Simulation summary

## a-InGaZnO (In:Ga:Zn = 3:1:1), O atom (bonded to 1 In and 2 Ga; 3.21 Å from the defect) at interstitial H (charge -1; as a hydroxyl; nearest metals Ga at 2.4 Å, Zn at 2.5 Å, In at 2.6 Å, In at 2.8 Å and In at 2.9 Å)
r2SCAN results
remark: such values missed their lab check; a learned potential made the glass; it may ionize in a larger cell; metals trap two of the electrons, and in HSE06 such forms are almost never as stable as charge +1; includes a lasting rearrangement of the glass
¹⁷O C_Q: 4.60 MHz
electric-field-gradient (EFG) asymmetry η: 0.73

## amorphous In-Ga mixed oxide with a molar In-to-Ga ratio of 3:1, Ga atom (bonded to 5 O; 2.88 Å from the defect) at interstitial H (charge -1; as H on metal; nearest metals Ga at 1.7 Å, In at 2.3 Å, Ga at 2.9 Å, Ga at 3.2 Å and In at 3.3 Å)
r2SCAN results
remark: such values missed their lab check; a learned potential made the glass; usually not the lowest form at this charge; the sign means little, as η is near 1
⁷¹Ga quadrupole coupling C_Q (eQV_zz/h): -11.8 MHz
electric-field-gradient (EFG) asymmetry η: 0.94

## germanium-doped Hf₀.₇₅Zr₀.₂₅O₂ in the polar Pca2_1 phase, Ge on 6.25% of cation sites, no applied stress, random alloy modelled by one Hf₂₃Zr₇Ge₂O₆₄ SQS, single-domain, axis convention: 1 the longest axis, 3 parallel to P on the fluorite-referenced branch
r2SCAN+rVV10 results
remark: not checked against measurements
e33: -1.76 C/m2
e31: -2.58 C/m2
e32: -1.80 C/m2
e15: -0.50 C/m2
e24: 0.77 C/m2

## amorphous In-Ga oxide (In:Ga = 1:1), O atom (neighbours Ga at 1.98 Å (which has 5 O), In at 2.15 Å (6 O), In at 2.17 Å (6 O), In at 2.25 Å (5 O); 2.03 Å from the defect) at an O vacancy holding one H (charge +1; as H on metal; the missing O was bonded to 2 In and 2 Ga; nearest metals Ga at 1.6 Å, In at 2.2 Å, In at 2.3 Å, Ga at 2.6 Å and Ga at 3.6 Å)
LAK ΔSCF on r2SCAN geometries results
remark: not checked against measurements; a learned potential made the glass; without the cell's charged background, about 0.2 eV higher per unit of positive charge
O 1s XPS binding energy shift vs. the mean over O atoms in the defect-free film: 0.00 eV

## t-phase Hf₀.₇₅Zr₀.₂₅O₂ (P42/nmc) with 12.5% Sc (cation-site basis) and 3.12% compensating O vacancies (O-site basis), zero stress, one Hf₂₁Zr₇Sc₄O₆₂ special quasirandom structure (SQS)
HSE06 on r2SCAN+rVV10 geometries results
remark: not checked against measurements
highest occupied state relative to that of the ferroelectric Pca2_1 phase (anion alignment): -0.07 eV
conduction-band-minimum shift from the polar Pca21 phase's value, anion-aligned: 0.32 eV

## 2×1-reconstructed (100) face of silicon with each row consisting of identically oriented NH₂–Si–Si–H dimers, band of the antisymmetric N-H stretch of NH2 bonded to Si (2 modes per cell) at the reacting site before the step N-H* + Hf(NEtMe)4 → N-Hf(NEtMe)3* + HNEtMe, 1.2 nm² per periodic cell
PBEsol results
d_avg of the bonds involved in the stretching mode: 1.024 Å

## O3≡Si• dangling bond near the SiO₂/Si(001) interface, 3.1 Å into the amorphous SiO2 from interface 1, total charge 0, reaction: Si-Cl + H2O → Si-OH + HCl
RPBE results
remark: one path at one site in one model; the reactants have a lower arrangement; the products have a lower arrangement; not checked against measurements
energy of reaction (final minus initial state): -0.60 eV

## pristine copper (111) substrate, intact adsorbed tBuNHNH2, surface coverage 1.14 nm⁻²
r2SCAN on r2SCAN+rVV10 geometries results
surface work function in the presence of the adsorbate: 3.05 eV

## Sc₂O₃ in the amorphous state, one H2 molecule, most stable site in a single supercell, center 2.07 Å from the nearest unperturbed host atom, shortest guest–host distance d(H–O) = 1.84 Å
PBE0-D3(BJ) on r2SCAN+rVV10 geometries results
remark: not checked against measurements; a learned potential made the glass; for the intact gas, which may also react with the glass
E_sol (vs. free gas, < 0 if bound): 0.39 eV

## zinc telluride (ZnTe), substitutional arsenic impurity at the tellurium site, charge -1, defect conc. 1E20 cm-3, w/o free-carrier scattering
r2SCAN + T-matrix and Boltzmann transport results
remark: this method missed its lab check on dopants that give free carriers; the defect's scattering is probably a little low
mean phonon-defect scattering rate at 0.5 THz (force-constant perturbation only): 0.0080 ns⁻¹
mean phonon-defect scattering rate at 1 THz (force-constant perturbation only): 0.27 ns⁻¹
mean phonon-defect scattering rate at 1.5 THz (force-constant perturbation only): 5.6 ns⁻¹
mean phonon-defect scattering rate at 2 THz (force-constant perturbation only): 9.4 ns⁻¹

## underdense amorphous InGaZnO₄ of density 5.53 g/cm³, O atom (neighbours Ga at 1.89 Å (which has 4 O), Zn at 1.93 Å (4 O), Zn at 1.96 Å (4 O); 2.8 Å from the defect) at an O vacancy holding one H (charge -1; as H on metal; the missing O was bonded to 1 Ga and 2 Zn; nearest metals Zn at 1.2 Å, Zn at 1.8 Å, Ga at 1.9 Å, Zn at 3.3 Å and Ga at 3.8 Å)
r2SCAN results
remark: such values missed their lab check; a learned potential made the glass; it may ionize in a larger cell; metals trap two of the electrons, and in HSE06 such forms are almost never as stable as charge +1
¹⁷O C_Q: 3.41 MHz
electric-field-gradient (EFG) asymmetry η: 0.70

## vapor-phase protonolysis CpRh(η⁴-C4H6) + PH₃ → Rh(CH₂CHCHCH₂)(PH₂) + CpH
PBE0-D3(BJ)//ωB97X-D3(BJ) results
remark: the same calculation in ωB97M-V missed its lab check on activation energies; the saddle lies below the separated products
ΔH‡(298 K) relative to separated reactants on the singlet surface: 99.0 kJ mol⁻¹

## (-111)-oriented monoclinic ZrO₂ after surface hydroxylation (4.5 × 10¹⁴ OH/cm² in bridging sites), N atom (in C4H13HfN2O; bonded to 2 C and Hf) of the adsorbed product of the step O-Hf(NMe2)3* + H2O → O-Hf(NMe2)2(OH)* + HNMe2 (earlier: Hf(NMe2)4 binds at O-H and loses NMe2 as HNMe2), surface coverage 0.75 nm⁻²
PBEsol ΔSCF on r2SCAN+rVV10 geometries results
remark: its lab check passed, but had no case like this; the product may have lower forms
binding energy Eb of the nitrogen 1s level with respect to the vacuum level of the surface without adsorbates (calibrated to one measured line): 402.56 eV

## β-Si3N4(0001) with 6.0 NH2 and 6.0 NH per nm², C atom (in C5H4F3O2, which has no bond to the surface; bonded to 3 F and C) of reacted trifluoroacetylacetone (enol) (split into C5H4F3O2 (with no bond to the surface) and H (on N)), coverage 0.67 per nm²
r2SCAN ΔSCF on r2SCAN+rVV10 geometries results
remark: its lab check passed, but had no case like this; other products may be lower; less sure, as electrons probably drifted into a level that the hole pulls down
binding energy Eb of the carbon 1s level with respect to the vacuum level of the surface without adsorbates (calibrated to one measured line): 296.03 eV

## uncovered (010) surface of beta-phase Ga₂O₃, etch step *OH + *OH → *O + H2O(g) (H2O forming from OH and a neighbouring OH; once the site has reacted with 2 HF), A_cell = 1.37 nm²
HSE06-D3(BJ)//r2SCAN+rVV10 results
remark: not checked against measurements; a better way to the gas may need less; a higher saddle may lie on the way; the initial surface may have a lower form; the saddle covers only a later part of the step; the surface is metastable, as it has a lower form
overall reaction barrier, taken as the greatest climb from any state to a later one on the energy profile including desorption: 2.80 eV

## cubic diamond (carbon), defect pair of a substitutional magnesium atom and the carbon self-interstitial, net charge -1, electron spin 1/2, roughly Cs local symmetry
PBEsol on HSE06 geometries results
total spin-up minus spin-down population of the C atoms: 1.00 electrons
total spin-up minus spin-down population of the Mg atoms: 0.00 electrons